compound; system; functional; remark; O 1s binding energy (referenced to the vacuum level of the adsorbate-free surface, calibrated to one measured line) [eV]; O 1s CLS relative to the substrate component [eV]; O 1s XPS shift due to initial-state effects, measured from the substrate's own peak [eV]; O 1s XPS shift due to final-state effects, measured from the substrate's own peak [eV]
pristine monoclinic HfO2(-111); "surface O atom (bonded to 3 Hf, and to Zr of the adsorbate; 0.5 Å below the adsorbate-free surface's top heavy atom; one of 2 alike) beside the adsorbed product of the step Zr(NMe2)4 → Zr(NMe2)3* + NMe2*, surface coverage 0.76 nm⁻²"; r2SCAN ΔSCF on r2SCAN+rVV10 geometries; "its lab check passed, but had no case like this; the product may have lower forms"; 535.47; -0.02; 0.11; -0.13
pristine am-Al2O3 surface; "surface O atom (bonded to 3 Al; 3.2 Å below the adsorbate-free surface's top heavy atom) beside reacted EtOH (split into C2H5O (on Al) and H (on O)), surface coverage 0.90 nm⁻²"; r2SCAN ΔSCF on r2SCAN+rVV10 geometries; "one small patch, and a learned potential made the glass; other products may be lower"; 537.05; 0.18; 0.43; -0.25